DFT results

crystal	space group	method	result
BeCdGe2As4	I-42m	HSE06	free path beyond which half of the heat is carried at 300 K by the Boltzmann equation in HSE06 242.5 nm; share of the heat-carrying phonons' scattering that is by four-phonon collisions at 300 K by the Boltzmann equation in HSE06 9.9 %; rise in the lattice thermal conductivity in HSE06 at 300 K with one isotope of each element 3.9 %
Nd3GdAl4O12	Pm	HSE06	free path beyond which half of the heat is carried at 300 K by the Boltzmann equation in HSE06 42.6 nm; share of the heat-carrying phonons' scattering that is by four-phonon collisions at 300 K by the Boltzmann equation in HSE06 5.9 %; rise in the lattice thermal conductivity in HSE06 at 300 K with one isotope of each element 0.43 %
O3-type NaCrS2	-	HSE06	free path beyond which half of the heat is carried at 300 K by the Boltzmann equation in HSE06 18.8 nm; share of the heat-carrying phonons' scattering that is by four-phonon collisions at 300 K by the Boltzmann equation in HSE06 14.6 %
LuMoO4	C2/c	HSE06	free path beyond which half of the heat is carried at 300 K by the Boltzmann equation in HSE06 32.2 nm; share of the heat-carrying phonons' scattering that is by four-phonon collisions at 300 K by the Boltzmann equation in HSE06 5.0 %
MgV2O5	Cmcm	HSE06	free path beyond which half of the heat is carried at 300 K by the Boltzmann equation in HSE06 29.1 nm; share of the heat-carrying phonons' scattering that is by four-phonon collisions at 300 K by the Boltzmann equation in HSE06 19.7 %
Cu2CoSiO5	C2/m	HSE06	free path beyond which half of the heat is carried at 300 K by the Boltzmann equation in HSE06 35.2 nm; share of the heat-carrying phonons' scattering that is by four-phonon collisions at 300 K by the Boltzmann equation in HSE06 18.7 %; share of the lattice thermal conductivity in HSE06 at 300 K that is left in grains of 50 nm 63.4 %
Hf2AlN MAX phase	P63/mmc	HSE06	free path beyond which half of the heat is carried at 300 K by the Boltzmann equation in HSE06 83.8 nm; share of the heat-carrying phonons' scattering that is by four-phonon collisions at 300 K by the Boltzmann equation in HSE06 7.4 %; share of the lattice thermal conductivity in HSE06 at 300 K that is left in grains of 50 nm 37.6 %
Mn4Ta2O9	P-3c1	HSE06	free path beyond which half of the heat is carried at 300 K by the Boltzmann equation in HSE06 28.7 nm; share of the heat-carrying phonons' scattering that is by four-phonon collisions at 300 K by the Boltzmann equation in HSE06 10.6 %
rosiaite-type MnSb2O6	-	HSE06	free path beyond which half of the heat is carried at 300 K by the Boltzmann equation in HSE06 40.9 nm; share of the heat-carrying phonons' scattering that is by four-phonon collisions at 300 K by the Boltzmann equation in HSE06 8.0 %
ZrVO4	P2/c	HSE06	free path beyond which half of the heat is carried at 300 K by the Boltzmann equation in HSE06 22.4 nm; share of the heat-carrying phonons' scattering that is by four-phonon collisions at 300 K by the Boltzmann equation in HSE06 4.2 %
NiTiF6	R-3	HSE06	free path beyond which half of the heat is carried at 300 K by the Boltzmann equation in HSE06 4.6 nm; share of the heat-carrying phonons' scattering that is by four-phonon collisions at 300 K by the Boltzmann equation in HSE06 25.1 %
Ca2FeAlO5	Ima2	HSE06	free path beyond which half of the heat is carried at 300 K by the Boltzmann equation in HSE06 3.9 nm; share of the heat-carrying phonons' scattering that is by four-phonon collisions at 300 K by the Boltzmann equation in HSE06 15.2 %